Calculated properties

We ran WC on AgCuGa₂Se₄ in I4̄2m, #121 and found that its theoretical energy band gap is 0.00 eV.
When CsKS₂ in Imm2, #44 is calculated with HSEsol, the theoretical energy band gap is 2.75 eV.
We ran PBE0 on InAlBAs3 in Cm and found that its theoretical energy band gap is 1.68 eV.
We ran r2SCAN+rVV10 on Zr2GaC in R-3m and found that its theoretical energy band gap is 0.00 eV.
When Ti₃In₅ in Pmmm, #47 is calculated with DFT-HSE06, the theoretical energy band gap is 0.00 eV.
We ran r2SCAN+D3(BJ)-ATM on Ba₂ScNaO₄ in P4/mmm, #123 and found that its theoretical energy band gap is 1.16 eV.
When Ti₂PtRe in P4/mmm, #123 is calculated with HISS, the theoretical energy band gap is 0.00 eV.
When Pb₂CdSn₂S₅ in R3̄m, #166 (-0.75% equibiaxial strain in (0001)) is calculated with r2SCANh, the theoretical energy band gap is 0.63 eV.